EtOH adsorbed on α-cristobalite SiO2(101) with 4.9 single silanols per nm², molecular adsorption, coverage 0.61 nm⁻² by r2SCAN+rVV10 => d_min(H···O) for O-H···O hydrogen bonds donated by the surface 1.72 Å, largest change in C-O bond length on adsorption 0.018 Å, largest change in O-H bond length on adsorption 0.017 Å
HCOOH adsorbate on β-phase Si3N4(0001) with 6.0 F and 6.0 NH per nm², molecular adsorption, coverage 0.67 nm⁻² by r2SCAN+rVV10 => shortest O-H···F hydrogen bond length, from adsorbate H to acceptor F 1.84 Å, largest change in C-O bond length on adsorption -0.018 Å, largest change in O-H bond length on adsorption 0.007 Å, largest change in C-H bond length on adsorption -0.002 Å